Calculated properties

| crystal | symmetry | functional | hole eff. mass (directional harmonic avg.) [m_0] |
|---|---|---|---|
| ordered Mg<sub>0.25</sub>Cd<sub>0.375</sub>Hg<sub>0.375</sub>Se | P222 | PBE | 0.131 |